Calculated properties

* aqueous cleavage of the Si-Si bond of SiH(OSiH3)2-SiH3 (a cluster model of silicon's native oxide) by water, pure water, 3 explicit water molecules added, associative alternative to the lowest pathway identified: PBE0-D3(BJ)/SMD//B3LYP-D4 (remark: this method missed its lab check) ΔG‡ at 25 °C (maximum rise in G from the reactants or any prior minimum) 99.5 kJ/mol
* aqueous cleavage of the Si-Cl bond of Si(OSiH3)3-Cl (a cluster model of SiO2 with leftover Cl) by HF, 3 additional explicit water molecules, 1 M etchant, direct pathway without adduct formation: PBE0-D3(BJ)/SMD//B3LYP-D4 (remark: this method missed its lab check) ΔG‡ at 25 °C (maximum rise in G from the reactants or any prior minimum) 58.3 kJ/mol, lg(k/s⁻¹) per bond from Eyring theory at 25 °C and c(etchant) = 1 mol/L 2.6
* the aqueous oxidation of the Si-Ge bond of SiF3-GeH3 (a cluster model of SiGe) by peracetic acid, 3 further explicit waters, etchant at 1 mol/L, an alternative to the lowest path found, multistep oxidation: r2SCAN-D4/SMD//B3LYP-D4 (remark: this method missed its lab check; ωB97M-V's barriers for Ge and SiGe are far above those from measured etch rates) ΔG‡ at 25 °C (maximum rise in G from the reactants or any prior minimum) 44.0 kJ/mol
* HF attack on an In(OH)2(H2O)-NH2 cluster representing InN with In–N bond rupture in aqueous medium, 3 additional explicit water molecules, 1 M etchant, pathway in which the metal first binds the incoming group: ωB97M-V/SMD//B3LYP-D4 (remark: this method missed its lab check; the metal has fewer neighbors than in many solids, so may react far more easily than its film; the metal may hold too few waters; ωB97M-V's barriers on metals are below measured ones) ΔG‡ at 25 °C (maximum rise in G from the reactants or any prior minimum) 49.7 kJ/mol, lg(k/s⁻¹) per bond from Eyring theory at 25 °C and c(etchant) = 1 mol/L 4.1